DFT results

r2SCAN+D3(BJ)-ATM predicts that a neutral zirconium-site vacancy in ZrAgScSe4 (space group Imma, no. 74) (28-atom host supercell) has a computed largest gap near EF of 0.448 eV and a computed gap between the highest occupied and lowest unoccupied levels of 0.000 eV.
HSE06 predicts that antimony at the sulfur position (site 3 of 3) in ordered MgPbS1.5Se0.5 (space group Pm, no. 6) (1 out of 12) has a computed largest gap near EF of 1.006 eV and a computed gap between the highest occupied and lowest unoccupied levels of 0.000 eV.
HSE06 predicts that P substituting for Si in a sheet of InSiTe3 (1 in 6) has a computed largest gap near EF of 1.265 eV and a computed gap between the highest occupied and lowest unoccupied levels of 0.000 eV.
r2SCAN+D4 gives BaAg2SiSe2Te2 (space group Fmm2) a computed largest gap near EF of 0.791 eV and a computed gap between the highest occupied and lowest unoccupied levels of 0.791 eV.
M06-2X gives mercury at the cadmium position in Cd2GeAs4 (space group Pnma, no. 62) (1 out of 8) a computed largest gap near EF of 2.843 eV and a computed gap between the highest occupied and lowest unoccupied levels of 2.843 eV.
PBEsol predicts that a neutral astatine-site vacancy (2-fold site) in HfAt4 (space group P-1, no. 2) (30-atom host supercell) has a computed largest gap near EF of 0.988 eV and a computed gap between the highest occupied and lowest unoccupied levels of 0.307 eV.
r2SCAN+D3(BJ)-ATM predicts that magnesium at the cadmium position (site 1 of 4) in ordered Cd0.5Zn0.5S0.75Se0.25 (space group R3m, no. 160) (1 out of 12) has a computed largest gap near EF of 1.072 eV and a computed gap between the highest occupied and lowest unoccupied levels of 1.072 eV.
PBEsol0 predicts that FeCdC2O6 (space group R-3, no. 148) (remark: doubtful) has a computed largest gap near EF of 3.879 eV.